| Crystal | Case | Method | Remark | Result |
|---|---|---|---|---|
| amorphous SiO$_{2}$ (low density) | one CO molecule, passing through a ring of 8 Si and 8 O at one periodic cell's bottleneck, centred 2.4 Å from the nearest atom of the undisturbed structure, closest contact 2.61 Å between C of the gas and O of the glass | transition-state theory on r²SCAN+rVV10 | not checked against measurements; the glass is a bond-switching model; uncertain by an order of magnitude or more; a real film may be far more permeable | decimal logarithm of the permeability P (mol m⁻¹ s⁻¹ Pa⁻¹) of that simulation cell in the dilute-gas limit at 25 °C -23.1; decimal logarithm of the permeability P (mol m⁻¹ s⁻¹ Pa⁻¹) of that simulation cell in the dilute-gas limit at 200 °C -20.2; decimal logarithm of the permeability P (mol m⁻¹ s⁻¹ Pa⁻¹) of that simulation cell in the dilute-gas limit at 400 °C -18.7; decimal logarithm of the permeability P (mol m⁻¹ s⁻¹ Pa⁻¹) of that simulation cell in the dilute-gas limit at 900 °C -17.0 |
| porous low-k organosilicate glass (SiCOH) with two methyl groups per three Si atoms (simulated as Si$_{27}$C$_{18}$O$_{45}$H$_{54}$) | one HF molecule, single-cell bottleneck, center-to-nearest-atom distance 2.26 Å in the pristine glass, closest gas–glass approach 2.10 Å between H and H | transition-state theory on r²SCAN+rVV10 | not checked against measurements; the glass is a bond-switching model; may hold only below about 10^4 Pa; one of the path's saddles is unconfirmed, so the barrier may be too low; a lower path may be missing; uncertain by an order of magnitude or more; a real film may be far more permeable | decimal logarithm of the permeability P (mol m⁻¹ s⁻¹ Pa⁻¹) of that simulation cell in the dilute-gas limit at 25 °C -9.4 |
| amorphous SiO2 with one OH group to six Si (modelled as Si36O75H6) | one H2 molecule, at one cell's bottleneck, in a ring of 9 Si and 9 O atoms, centred 1.75 Å from the nearest atom of the undisturbed glass, closest contact H to H 2.06 Å | transition-state theory on r²SCAN+rVV10 | not checked against measurements; the glass is a bond-switching model; uncertain by an order of magnitude or more; a real film may be far more permeable | decimal logarithm of the permeability P (mol m⁻¹ s⁻¹ Pa⁻¹) of that simulation cell in the dilute-gas limit at 25 °C -20.0; decimal logarithm of the permeability P (mol m⁻¹ s⁻¹ Pa⁻¹) of that simulation cell in the dilute-gas limit at 200 °C -17.5; decimal logarithm of the permeability P (mol m⁻¹ s⁻¹ Pa⁻¹) of that simulation cell in the dilute-gas limit at 400 °C -16.2 |
| OSG network (SiCOH) of composition Si$_{32}$C$_{16}$O$_{48}$H$_{32}$ whose bridging units are 25% CH$_{2}$ | one Kr atom, at the bottleneck of one simulation cell, in a ring of 8 Si, 2 C and 6 O atoms, centered 1.7 Å from the nearest atom of the unperturbed glass, shortest contact Kr–H 2.77 Å | transition-state theory on r²SCAN+rVV10 | not checked against measurements; the glass is a bond-switching model; uncertain by an order of magnitude or more; a real film may be far more permeable | decimal logarithm of the permeability P (mol m⁻¹ s⁻¹ Pa⁻¹) of that simulation cell in the dilute-gas limit at 200 °C -23.6; decimal logarithm of the permeability P (mol m⁻¹ s⁻¹ Pa⁻¹) of that simulation cell in the dilute-gas limit at 400 °C -20.7 |